Simulation summary

At the HSE06 on r²SCAN geometries level, an In atom (bonded to 7 O; 3.68 Å from the defect) at an O vacancy holding two H (charge 0; as two H on metals; the missing O was bonded to 1 In and 2 Ga; nearest metals Ga at 1.9 Å, Ga at 2.0 Å, In at 2.5 Å, In at 3.1 Å and In at 3.3 Å) in a-InGaO (In:Ga = 2:1) (remark: such values missed their lab check, which had only other elements; a learned potential made the glass) shows an indium-115 quadrupolar coupling C_Q of 173 MHz.
According to DFT-r2SCAN, an In atom (bonded to 5 O and 1 H; to 5 O without the defect; 2.31 Å from the defect) at an O vacancy holding two H (charge 0; as two H on metals; the missing O was bonded to 4 In; nearest metals In at 1.9 Å, In at 2.1 Å, In at 2.4 Å, In at 2.6 Å and In at 3.4 Å) in a-InZnO (In:Zn = 2:1) (remark: such values missed their lab check, which had only other elements; a learned potential made the glass; the sign means little, as η is near 1) has an indium-115 quadrupolar coupling C_Q of 116 MHz and an EFG asymmetry parameter η of 0.93.
According to HSE06 on r²SCAN geometries, an In atom (bonded to 5 O and 1 H; to 5 O without the defect; 1.98 Å from the defect) at interstitial H (charge -1; as H on metal; nearest metals Zn at 1.6 Å, In at 2.0 Å, In at 2.7 Å, Ga at 3.1 Å and In at 3.4 Å) in a-In–Ga–Zn–O with cation ratio In:Ga:Zn = 3:1:1 (remark: such values missed their lab check, which had only other elements; a learned potential made the glass; usually not the lowest form at this charge) has an indium-115 quadrupolar coupling C_Q of -190 MHz.
At the LAK on r²SCAN geometries level, an In atom (bonded to 6 O at 2.10 to 2.35 Å) in a-InZnO (In:Zn = 1:1) (melt-quench model no. 6, without defects) (remark: such values missed their lab check, which had only other elements; a learned potential made the glass) shows an indium-115 quadrupolar coupling C_Q of 240 MHz.